Computed values

Q: What does DFT-r2SCAN give for InGa3AlAs2Sb3 (No. 8)?
A: The softest optical mode frequency at q = 0 (negative if unstable) is 42.10 cm⁻¹.

Task: estimate the DFT (LDA) result for NaAuICl (R3m).
Answer: conduction-band effective mass 0.43 m0

Task: estimate the DFT-r2SCAN result for Ba2CuO3 (No. 71) ([001] axis strained uniaxially by +0.5%).
Answer: a-axis lattice constant 3.794 Å, cell length b 4.111 Å, lattice parameter c 13.12 Å, mass per unit volume 6.269 g cm⁻³, mean distance to the closest neighbouring atom 2.198 Å and shortest Cu nearest-neighbour distance 1.919 Å

Q: What does DFT-r2SCAN give for AlBNP (No. 156) ([1-100] axis strained uniaxially by -1%)?
A: The atomic volume is 11.4 A^3/atom.

Task: estimate the DFT (LDA) result for TiWSSe3 (No. 156) (remark: doubtful: it includes the strain energy of another functional's geometry).
Answer: formation enthalpy -0.83 eV/atom

Task: estimate the DFT-HSE06 result for Nb2FePtSn2 (No. 122) (+3% (100) biaxial strain) (remark: without LO-TO splitting).
Answer: ω_max(Γ) 260 cm⁻¹

Q: What does DFT-r2SCAN give for Bi2TeS (R3m)?
A: The density of states N(E) averaged over approximately EF ± 0.2 eV is 0.457 states/eV per atom and the mean Fermi velocity ⟨vF⟩ is 6.781 10⁵ m/s.

Q: What does r2SCAN+SOC give for CsTlSnCl5Br (No. 44)?
A: The hole effective mass (harmonic mean over directions) is 1.502 m0.